Within HISS, the (100) surface of CsBi2F7 in Cmmm (14.5 Å film) is found to have a computed band gap of 5.36 eV.
Within r²SCAN, a neutral Cu vacancy (next to 8 Cu, 2 Pd and 2 Pt) in PtPdCu6 in P4/mmm (32-atom cell) is found to have an electronic density of states near the Fermi level (within about 0.4 eV) of 0.396 states/eV per atom.
Within HSE06, Zr substituting for Y (14-fold site) in Y6PdIn2 in P-62m (1 in 18) is found to have a substitution energy of 0.57 eV.
Within HSE06, a S_P center in AsHfPZr in P-6m2, No. 187 (1/8 substitution) is found to have a substitution energy of 0.02 eV.
Within r²SCAN, BInNP in Cm, No. 8 is found to have a shortest interatomic distance of 1.434 Å.
Within vdW-DF-C09, Ta substituting for Y (next to 10 Ga and 3 Ni) in Y2RuNiGa4 in Amm2 (1 in 8) (remark: doubtful: it includes the strain energy of another functional's geometry) is found to have a substitution energy of 1.87 eV.
A V_As^× center (site 2 of 3) in Al8As3P2Sb3 in Cm, No. 8 (32-atom supercell) was studied in r²SCAN (remark: doubtful), where its total spin moment per cell equals 0.111 Bohr magnetons and its maximum site-projected spin moment equals 0.039 Bohr magnetons.
Within PET-OMat-S (machine-learned potential), a Ga_Mg center in calcium magnesium titanium oxide CaMgTi2O6 in R3, No. 146 (1/4 substitution) is found to have a substitution energy of 2.71 eV.
Within r²SCAN, a V_Ti^× center in intermetallic TiCuAl6 in Cmmm, No. 65 (32-atom supercell) is found to have an electronic density of states near the Fermi level (within about 0.4 eV) of 0.376 states/eV per atom.
A Nb_Rh^× center (site 2 of 2) in intermetallic HfNbRh6 in P4/mmm, No. 123 (32-atom supercell) was studied in HSE12s, where its electronic density of states near the Fermi level (within about 0.4 eV) equals 0.453 states/eV per atom.
Within HSE06, CdPbO3 in R-3 is found to have a computed minimum direct band gap of 1.255 eV and a hole effective mass (harmonic mean over directions) of 1.317 mₑ.
intermetallic ScZr5Ru4 in P4/mmm, No. 123 was studied in HSE06 (remark: doubtful: it includes the strain energy of another functional's geometry), where its formation enthalpy equals -0.65 eV per atom.
Within r2SCAN+D4, a V_In^× center (site 2 of 4) in AsIn4N3 in P3m1, No. 156 (supercell size: 32 atoms, reference: pure elements) (remark: doubtful) is found to have a ΔEf of 3.73 eV.
the intermetallic Mg6Sn5Bi (001) surface in Immm, No. 71 (14.5 Å thick) was studied in PBEsol, where its electronic density of states near the Fermi level (within about 0.2 eV) equals 0.440 states/eV per atom.
GeRuSi in P4/nmm, No. 129 was studied in r²SCAN, where its formation enthalpy equals -0.27 eV per atom.
the calcium silver nitride Ca6Ag16N in Im-3m, No. 229 was studied in r2SCAN+SOC, where its electronic density of states near the Fermi level (within about 0.4 eV) equals 0.355 states/eV per atom.